First-principles data

- LiNiGa6 in P4/mmm: DFT (r2SCAN) density of states within about 0.2 eV of the Fermi level 0.301 states/eV per atom
- Cs2Cu2CrTe4 in C2/m: DFT-LDA density of states within about 0.2 eV of the Fermi level 0.390 states/eV per atom, spin polarisation near the Fermi level 17.61 %, largest spin moment on one atom 3.329 μB
- Cs2Rb2HgSb2 in R-3m: DFT (PBEsol) bulk modulus 12 GPa
- Y3Sc3AsTe5 in Cm: DFT (r2SCAN) volume 26.9 Å³ per atom
- Ag2CdZn3Ga2S8 in P1, +3% uniaxial strain along [010]: hybrid DFT (HSE06) computed band gap 2.64 eV
- WMo6 in C2/m, (001) in-plane biaxial strain of +0.8%: DFT (PBEsol) volume 15.5 Å³ per atom
- Li3SbO4 (lithium orthoantimonate) in I4/mmm: GW (G₀W₀@r²SCAN) computed smallest direct gap 4.572 eV
- MgMnSn in P4/nmm, spins alternating (001) planes: DFT (PBEsol) volume 18.6 Å³ per atom
- Sr2Mg2ZnCu3Si4 in Cm: DFT (r2SCAN) density of states within about 0.4 eV of the Fermi level 0.372 states/eV per atom, shear modulus (Hill average) 49.61 GPa, Young's modulus (Hill average) 121.1 GPa, Poisson's ratio (Hill average) 0.220, longitudinal speed of sound in a polycrystal 5.605 km/s, transverse speed of sound in a polycrystal 3.358 km/s
- FeNi7B4 in Cmm2, strained +4.5% in shear between [001] and [010]: AM05 density of states within about 0.4 eV of the Fermi level 0.706 states/eV per atom, spin polarisation near the Fermi level -10.92 %, largest spin moment on one atom 1.606 μB
- Co4CuSn5 in P4/mmm: PET-OMat-S (machine-learned potential) (remark: without LO-TO splitting) highest zone-center phonon 182 cm⁻¹
- AlB2-type vanadium diboride in P6/mmm: DFT (r2SCAN) density of states within about 0.2 eV of the Fermi level 0.382 states/eV per atom, mean Fermi velocity 5.097 10⁵ m/s